Calculations on the reaction O-H* + Ru(dmpd)2 → O-Ru(dmpd)* + Hdmpd (Ru(dmpd)2 = bis(2,4-dimethylpentadienyl)ruthenium) at a full inhibitor layer of (dimethylamino)trimethylsilane (bound by SiMe3(NMe2) + H* → SiC3H9* + C2H7N; 0.7 per nm²) on methylated amorphous SiO₂ with 2.8 Si-CH₃/nm² and 1.4 OH/nm² (model of SiOCH) (1.45 nm² surface unit cell, gas-phase pressure of 10 Pa) with transition-state theory on optB88-vdW//r2SCAN+rVV10 (remark: not checked against measurements; one patch of a glass that a learned potential made; the slab may have a lower form; with estimated vibrations) yield an activation energy for reaction out of the adsorbed state from the Arrhenius equation at 250 °C of 1.38 eV, a log10(k/s⁻¹) from the adsorbed state at 250 °C of 0.6, a log k_b (base 10, backward reaction, s⁻¹) at 250 °C of 7.0, an E_a for desorption of the gaseous product (Arrhenius, 250 °C) of 1.03 eV, a decadic logarithm of the rate constant for release of the gaseous product from the surface in s⁻¹ at 250 °C of 10.0 and a log10 of the reactive sticking coefficient at 250 °C of -10.7.